Relaxed structures from a DFT study of Be on Al's site in Ga3AlAs4 (P-43m)

They can include metastable forms and reference structures, such as a clean host or a free molecule. Learned potentials proposed many of the starting structures, and made any amorphous part.

A periodic cell (Al5As24BeGa18, charge -1), relaxed in r2SCAN with forces of up to 0.22 eV/Å left:
48
Lattice="-5.6712 -5.6712 5.6712 -5.6712 5.6712 5.6712 -5.6712 0 -11.3425" pbc="T T T"
Ga -8.466 -0.03 -8.545
As -7.106 1.432 -7.092
Ga -8.557 -2.878 -5.656
Al -5.687 0.008 -5.672
Ga -8.551 2.876 -5.706
As -10.028 -4.35 -4.354
As -7.106 -1.431 -4.265
As -9.93 1.43 -4.256
As -4.247 1.409 -4.242
Ga -11.328 -2.877 -2.883
Ga -11.378 2.878 -2.878
Ga -5.673 -2.825 -2.831
Ga -8.513 0 -2.841
Ga -2.791 0.031 -2.793
As -9.937 -1.43 -1.433
As -4.242 -1.409 -1.41
As -12.769 1.433 -1.438
As -7.087 1.417 -1.413
As -9.937 4.264 -1.425
Ga -8.508 -2.835 -0.002
Al -11.355 0.006 -0.019
Al -5.659 0.007 0.019
Ga -8.508 2.852 -0.002
As -1.312 -1.31 1.311
As -12.773 -1.409 1.409
As -7.077 -1.431 1.43
As -9.928 1.418 1.412
As -4.244 1.435 1.436
As -7.081 4.263 1.425
Ga -11.343 -2.826 2.828
Ga -14.226 0.029 2.792
Ga -8.502 0 2.837
Ga -5.687 -2.878 2.88
Ga -5.638 2.878 2.875
As -4.245 -1.412 4.245
As -12.77 1.409 4.239
As -9.911 -1.428 4.262
As -7.085 1.43 4.254
As -6.985 -4.351 4.353
Ga -8.459 -2.878 5.648
Be -5.672 -5.664 5.673
Al -11.333 0.008 5.671
Al -5.674 -0.001 5.672
Ga -8.464 2.876 5.702
As -7.101 -1.415 7.097
As -9.91 1.432 7.088
Ga -8.549 -0.029 8.541
As -10.03 -1.31 10.028

A periodic cell (Al11As48BeGa36, charge -1), relaxed in r2SCAN:
96
Lattice="5.6712 11.3425 5.6712 5.6712 5.6712 -11.3425 -5.6712 11.3425 -5.6712" pbc="T T T"
As 1.413 15.596 -12.771
Al -0.004 17.007 -11.354
Ga 2.83 14.181 -11.349
Ga 2.841 19.845 -11.347
As 4.258 9.909 -9.931
As 1.415 12.755 -9.927
As -1.421 15.594 -9.93
As 4.257 15.595 -9.926
As 1.415 18.423 -9.932
As 4.257 21.267 -9.926
Ga 5.698 8.46 -8.55
Ga 2.842 11.33 -8.516
Ga -0.012 14.168 -8.505
Ga 5.682 14.18 -8.501
Ga 2.835 17.011 -8.505
Ga 0.002 19.844 -8.508
Ga 5.681 19.846 -8.509
Ga 2.837 22.685 -8.503
Ga 5.649 25.553 -8.549
As 4.255 7.082 -7.103
As 1.413 9.923 -7.092
As 7.084 9.907 -7.1
As -1.432 12.753 -7.087
As 4.257 12.753 -7.09
As 1.41 15.594 -7.085
As 7.099 15.595 -7.082
As 4.26 18.425 -7.087
As 1.415 21.264 -7.084
As 7.098 21.253 -7.079
As 4.263 24.109 -7.101
Ga 2.838 8.498 -5.682
Al -0.011 11.336 -5.677
Al 5.687 11.339 -5.677
Ga 2.835 14.172 -5.671
Al -0.005 17.01 -5.658
Al 5.683 17.01 -5.67
Ga 2.835 19.84 -5.666
Ga 8.548 19.802 -5.7
Al 5.667 22.677 -5.674
Ga -2.877 14.131 -5.644
Ga 8.556 14.213 -5.649
As 1.415 7.083 -4.257
As -1.428 9.925 -4.259
As 4.259 9.924 -4.262
As -4.348 12.662 -4.348
As 1.41 12.752 -4.257
As 7.108 12.767 -4.266
As -1.428 15.579 -4.26
As 4.259 15.593 -4.256
As 10.021 15.681 -4.347
As 7.099 18.426 -4.256
As 1.405 18.438 -4.236
As 4.24 21.271 -4.246
Ga -2.88 11.364 -2.88
Ga 8.549 16.981 -2.882
Ga 2.826 5.658 -2.828
Ga -0.006 8.51 -2.842
Ga 2.838 11.339 -2.837
Ga -0.004 14.174 -2.831
Ga 5.678 14.168 -2.837
Ga -2.832 17.006 -2.833
Ga 2.84 17.015 -2.836
Ga 5.669 19.839 -2.845
Ga 0.022 19.884 -2.788
Ga 2.791 22.652 -2.796
As 1.412 4.236 -1.413
As -1.417 7.085 -1.417
As 4.253 7.083 -1.415
As 1.417 9.923 -1.415
As -1.428 12.745 -1.429
As 4.255 12.754 -1.414
As 1.418 15.595 -1.416
As 7.099 15.6 -1.433
As -1.417 18.428 -1.417
As 4.243 18.438 -1.409
As 1.325 21.352 -1.324
Al -0.001 5.659 -0.002
Ga 2.843 8.509 0.011
Al 0.002 11.345 0.001
Al 5.673 11.34 0.01
Ga 2.835 14.174 0.009
Ga 8.499 14.167 -0.003
Al 0.002 17.017 0
Al 5.67 17.006 -0.006
Ga 2.794 19.882 -0.024
Be 0.001 22.675 0
As 1.415 7.082 1.415
As 4.261 9.924 1.427
As 1.432 12.743 1.432
As 7.086 12.755 1.428
As 4.264 15.583 1.425
As 1.418 18.431 1.416
Ga 2.832 17.007 2.831
Ga 2.881 11.358 2.88
Ga 5.643 14.131 2.875
As 4.347 12.662 4.346

A periodic cell (Al5As24BeGa18, charge -1), relaxed in HSE06 with forces of up to 0.14 eV/Å left:
48
Lattice="-5.6712 -5.6712 5.6712 -5.6712 5.6712 5.6712 -5.6712 0 -11.3425" pbc="T T T"
Ga -8.466 -0.03 -8.545
As -7.106 1.432 -7.092
Ga -8.557 -2.878 -5.656
Al -5.687 0.008 -5.672
Ga -8.551 2.876 -5.706
As -10.028 -4.35 -4.354
As -7.106 -1.431 -4.265
As -9.93 1.43 -4.256
As -4.247 1.409 -4.242
Ga -11.328 -2.877 -2.883
Ga -11.378 2.878 -2.878
Ga -5.673 -2.825 -2.831
Ga -8.513 0 -2.841
Ga -2.791 0.031 -2.793
As -9.937 -1.43 -1.433
As -4.242 -1.409 -1.41
As -12.769 1.433 -1.438
As -7.087 1.417 -1.413
As -9.937 4.264 -1.425
Ga -8.508 -2.835 -0.002
Al -11.355 0.006 -0.019
Al -5.659 0.007 0.019
Ga -8.508 2.852 -0.002
As -1.312 -1.31 1.311
As -12.773 -1.409 1.409
As -7.077 -1.431 1.43
As -9.928 1.418 1.412
As -4.244 1.435 1.436
As -7.081 4.263 1.425
Ga -11.343 -2.826 2.828
Ga -14.226 0.029 2.792
Ga -8.502 0 2.837
Ga -5.687 -2.878 2.88
Ga -5.638 2.878 2.875
As -4.245 -1.412 4.245
As -12.77 1.409 4.239
As -9.911 -1.428 4.262
As -7.085 1.43 4.254
As -6.985 -4.351 4.353
Ga -8.459 -2.878 5.648
Be -5.672 -5.664 5.673
Al -11.333 0.008 5.671
Al -5.674 -0.001 5.672
Ga -8.464 2.876 5.702
As -7.101 -1.415 7.097
As -9.91 1.432 7.088
Ga -8.549 -0.029 8.541
As -10.03 -1.31 10.028

A periodic cell (Al5As24BeGa18, net moment 1 μB), relaxed in HSE06 with forces of up to 0.13 eV/Å left:
48
Lattice="-5.6712 -5.6712 5.6712 -5.6712 5.6712 5.6712 -5.6712 0 -11.3425" pbc="T T T"
Ga -8.465 -0.038 -8.544
As -7.106 1.44 -7.093
Ga -8.556 -2.88 -5.657
Al -5.689 0.006 -5.672
Ga -8.553 2.867 -5.707
As -10.032 -4.342 -4.359
As -7.106 -1.426 -4.263
As -9.929 1.433 -4.255
As -4.244 1.415 -4.24
Ga -11.33 -2.881 -2.884
Ga -11.377 2.868 -2.879
Ga -5.669 -2.831 -2.831
Ga -8.511 -0.006 -2.838
Ga -2.792 0.02 -2.794
As -7.101 -4.256 -1.435
As -9.938 -1.425 -1.432
As -4.241 -1.403 -1.407
As -12.773 1.44 -1.44
As -7.086 1.421 -1.413
As -9.94 4.27 -1.426
Ga -8.508 -2.84 -0.002
Al -11.358 0.004 -0.023
Al -5.657 0.004 0.024
Be -0.001 -0.002 0.001
Ga -8.508 2.845 -0.003
As -1.311 -1.304 1.312
As -12.774 -1.404 1.406
As -7.076 -1.426 1.431
As -9.928 1.422 1.412
As -4.24 1.442 1.439
As -7.079 4.269 1.426
Ga -11.344 -2.832 2.828
Ga -14.225 0.019 2.791
Ga -8.504 -0.007 2.834
Ga -5.684 -2.881 2.88
Ga -5.638 2.868 2.875
As -4.246 -1.405 4.245
As -9.912 -1.422 4.262
As -7.087 1.433 4.252
As -6.981 -4.343 4.357
Ga -8.459 -2.881 5.649
Al -11.331 0.005 5.671
Al -5.674 -0.003 5.672
Ga -8.462 2.866 5.703
As -7.102 -1.407 7.097
As -9.91 1.439 7.089
Ga -8.551 -0.036 8.54
As -10.032 -1.304 10.029

A periodic cell (Al5As24BeGa18, charge -1), relaxed in DD-RSH-CAM with forces of up to 0.15 eV/Å left:
48
Lattice="-5.6712 -5.6712 5.6712 -5.6712 5.6712 5.6712 -5.6712 0 -11.3425" pbc="T T T"
Ga -8.466 -0.031 -8.545
As -7.102 1.428 -7.089
Ga -8.557 -2.879 -5.656
Al -5.688 0.01 -5.671
Ga -8.551 2.875 -5.707
As -10.032 -4.354 -4.357
As -7.101 -1.427 -4.269
As -9.934 1.426 -4.259
As -4.25 1.404 -4.246
Ga -11.328 -2.877 -2.883
Ga -11.378 2.878 -2.878
Ga -5.672 -2.825 -2.831
Ga -8.513 -0.001 -2.841
Ga -2.792 0.029 -2.794
As -9.941 -1.425 -1.427
As -4.247 -1.404 -1.405
As -12.764 1.429 -1.434
As -7.082 1.412 -1.409
As -9.942 4.268 -1.419
Ga -8.508 -2.836 -0.002
Al -11.356 0.007 -0.018
Al -5.66 0.008 0.02
Ga -8.508 2.852 -0.003
As -1.308 -1.306 1.306
As -12.769 -1.405 1.404
As -7.073 -1.427 1.426
As -9.931 1.414 1.408
As -4.248 1.431 1.433
As -7.077 4.267 1.421
Ga -11.343 -2.826 2.828
Ga -14.226 0.028 2.792
Ga -8.502 -0.001 2.837
Ga -5.686 -2.877 2.879
Ga -5.638 2.878 2.875
As -12.766 1.405 4.242
As -9.916 -1.423 4.268
As -4.25 -1.407 4.25
As -7.081 1.426 4.257
As -6.98 -4.356 4.356
Ga -8.459 -2.878 5.648
Be -5.672 -5.662 5.674
Al -11.333 0.009 5.672
Al -5.674 0 5.673
Ga -8.464 2.875 5.701
As -7.096 -1.411 7.093
As -9.914 1.428 7.084
Ga -8.549 -0.03 8.541
As -10.035 -1.306 10.033

A periodic cell (Al5As24BeGa18, net moment 1 μB), relaxed in DD-RSH-CAM with forces of up to 0.14 eV/Å left:
48
Lattice="-5.6712 -5.6712 5.6712 -5.6712 5.6712 5.6712 -5.6712 0 -11.3425" pbc="T T T"
Ga -8.465 -0.039 -8.544
As -7.102 1.435 -7.09
Ga -8.556 -2.881 -5.657
Al -5.69 0.007 -5.671
Ga -8.553 2.866 -5.707
As -10.036 -4.346 -4.362
As -7.101 -1.422 -4.268
As -9.933 1.429 -4.258
As -4.248 1.411 -4.244
Ga -11.33 -2.881 -2.884
Ga -11.377 2.868 -2.879
Ga -5.669 -2.831 -2.831
Ga -8.511 -0.007 -2.838
Ga -2.792 0.019 -2.794
As -9.943 -1.42 -1.427
As -4.246 -1.398 -1.401
As -12.768 1.436 -1.436
As -7.082 1.417 -1.409
As -9.944 4.275 -1.42
Ga -8.508 -2.841 -0.003
Al -11.358 0.005 -0.022
Al -5.657 0.006 0.024
Be -0.002 -0.001 0.001
Ga -8.508 2.845 -0.004
As -1.307 -1.3 1.307
As -12.769 -1.4 1.402
As -7.072 -1.422 1.426
As -9.931 1.418 1.408
As -4.244 1.438 1.435
As -7.075 4.273 1.421
Ga -11.344 -2.832 2.828
Ga -14.225 0.018 2.791
Ga -8.504 -0.008 2.834
Ga -5.684 -2.88 2.879
Ga -5.638 2.868 2.875
As -12.768 1.411 4.24
As -9.916 -1.418 4.267
As -4.25 -1.4 4.25
As -7.082 1.429 4.256
As -6.977 -4.348 4.36
Ga -8.46 -2.881 5.649
Al -11.331 0.006 5.671
Al -5.675 -0.001 5.673
Ga -8.462 2.866 5.702
As -7.097 -1.403 7.093
As -9.914 1.435 7.085
Ga -8.551 -0.037 8.54
As -10.037 -1.299 10.034
